Calculated properties

r²SCAN run on Ba2Pt4Sb3As [P-4m2, no. 115], 121Sb Mössbauer spectroscopy finished: mean isomer shift against InSb = 0.77 mm/s
r2SCAN+rVV10 run on Sb2Te2Se [Pnma], 121Sb Mössbauer spectrum finished: mean isomer shift against InSb = -4.90 mm/s
r²SCAN run on Li4Fe5Sb3O16 [Cm, no. 8], 121Sb Mössbauer spectroscopy finished: mean isomer shift against InSb = 6.87 mm/s
r2SCAN+rVV10 run on La4BiSb2As [P2/m, no. 10], 121Sb Mössbauer spectroscopy finished: mean isomer shift against InSb = 1.04 mm/s
r2SCAN+rVV10 run on K2PbSnSb2 [P3m1, no. 156], 121Sb Mössbauer spectroscopy finished: mean isomer shift against InSb = -1.38 mm/s
r²SCAN run on ScSb2 [Pnma, no. 62], 121Sb Mössbauer spectroscopy finished: mean isomer shift against InSb = -0.73 mm/s
r2SCAN+rVV10 run on La6Sb3AsP2 [C2/m, no. 12], 121Sb Mössbauer spectroscopy finished: mean isomer shift against InSb = 0.98 mm/s
r2SCAN+rVV10 run on ordered Ba3Sb1.5P0.5 [P21/c, no. 14], 121Sb Mössbauer spectroscopy finished: mean isomer shift against InSb = 0.91 mm/s